First-principles data

## (100) triclinic KNa2P3O9 surface (space group P-1, #2), O termination above KO2
r²SCAN results
surface energy: 0.26 J/m^2

## YPt2 (space group Fd-3m), (100) surface, ending in half a plane of Y over 2 Pt
r²SCAN results
surface energy: 1.49 J/m^2

## (001) monoclinic manganese(III) hydrogen diphosphate surface (space group P2_1/c, #14), Mn termination above HO4
r2SCAN+U results
surface energy: 0.61 J/m^2

## (101) tetragonal YPd5Al2 surface (space group I4/mmm, #139), half a plane of Pd termination above Pd and Al
r²SCAN results
surface energy: 1.68 J/m^2

## (110) monoclinic Sr2Pd2In surface (space group C2/c, #15), half a plane of Sr termination above Pd
r²SCAN results
surface energy: 0.74 J/m^2

## RbCON4H (space group P-1), (010) surface, ending in Rb over O
r²SCAN results
surface energy: 0.25 J/m^2

## (112) tetragonal yttrium platinum borocarbide surface (space group I4/mmm, #139), B termination above YPt2C
r²SCAN results
surface energy: 1.26 J/m^2

## (0001) trigonal GST225 surface, Te termination above Ge
r2SCAN+rVV10 results
surface energy: 0.15 J/m^2

## (111) orthorhombic Ce3Tl5 surface (space group Cmcm, #63), Tl termination above Tl and Ce
r²SCAN results
surface energy: 0.80 J/m^2

## CsV2OS2 (space group P4/mmm), (101) surface, ending in half a plane of VO over S
r²SCAN results
surface energy: 0.78 J/m^2

## (10-10) hexagonal Y3CuSnS7 surface (space group P6_3, #173), half a plane of Cu termination above S
r²SCAN results
surface energy: 0.60 J/m^2

## (11-2) monoclinic Co2Pt surface (space group C2/m, #12), Co2Pt termination above Co2Pt
r²SCAN results
surface energy: 1.88 J/m^2

## (001) tetragonal AgBiCu2F8 surface (space group I422, #97), half a plane of Cu termination above 4 F
r²SCAN results
surface energy: 0.53 J/m^2

## (001) orthorhombic BaYCuTe3 surface (space group Cmcm, #63), half a plane of BaCuTe termination above Te
r2SCAN+rVV10 results
surface energy: 0.62 J/m^2

## (001) tetragonal Ta3Ge surface (space group P4_2/n, #86), Ta (out of TaGe) termination above Ge (out of TaGe) and Ta
r²SCAN results
surface energy: 2.60 J/m^2

## (103) tetragonal LaCo2B2 surface (space group I4/mmm, #139), Co termination above LaB2
r²SCAN results
surface energy: 1.93 J/m^2

## La2Rh6B (space group Fm-3m), (110) surface, ending in half a plane of Rh over La2Rh2B
r²SCAN results
surface energy: 1.71 J/m^2

## (10-2) monoclinic Sr6Zn2N surface (space group P2_1/c, #14), Sr termination above Sr and Zn
r²SCAN results
surface energy: 0.48 J/m^2

## (001) orthorhombic CaPtGa surface (space group Pnma, #62), Ca termination above Pt
r²SCAN results
surface energy: 1.14 J/m^2

## (11-20) rhombohedral tungstic oxide surface (space group R-3c, #167), half a plane of W termination above O
r²SCAN results
surface energy: 0.67 J/m^2

## Sc2FeGe2 (space group C2/m), (20-1) surface, ending in Sc over Ge
r²SCAN results
surface energy: 1.08 J/m^2

## Ca2CoIrO6 (space group P21/c), (001) surface, ending in half a plane of Ca2O2 over 2 O, CoIr, 2 O, Ca2O2 and 2 O
r2SCAN+U results
surface energy: 1.44 J/m^2

## (112) tetragonal KPb2Br5 surface (space group I4/mcm, #140), half a plane of Br termination above half a plane of K2Pb2, Br, half a plane of Br and Pb
r2SCAN+rVV10 results
surface energy: 0.30 J/m^2

## Mo2As3 (space group C2/m), (001) surface, ending in MoAs over As
r²SCAN results
surface energy: 1.48 J/m^2

## CeRh2Ge2 (space group I4/mmm), (101) surface, ending in Ge over Rh
r²SCAN results
surface energy: 1.50 J/m^2

## (001) tetragonal LiUN2 surface (space group I4_1/amd, #141), N termination above LiU
r²SCAN results
surface energy: 0.86 J/m^2

## (110) antiperovskite MgCo3C surface (space group Pm-3m, #221), half a plane of Co termination above MgCoC
r²SCAN results
surface energy: 2.32 J/m^2

## (201) monoclinic AgCu3F6 surface (space group C2/m, #12), 3 F termination above AgCu3
r²SCAN results
surface energy: 0.22 J/m^2

## (101) D022 HfGa3 surface (space group I4/mmm, #139), half a plane of Ga termination above Ga and Hf
r²SCAN results
surface energy: 1.32 J/m^2

## (10-10) hexagonal Gd3ZnAlS7 surface (space group P6_3, #173), half a plane of Zn termination above S
r²SCAN results
surface energy: 0.55 J/m^2

## (110) tetragonal Sc5SiTe4 surface (space group I4/m, #87), Te termination above Sc and Te
r²SCAN results
surface energy: 0.54 J/m^2

## monoclinic AgHfO(PO4) (space group C2/c, #15), (100)-oriented surface, O termination above O and AgHfOP
r²SCAN results
surface energy: 0.67 J/m^2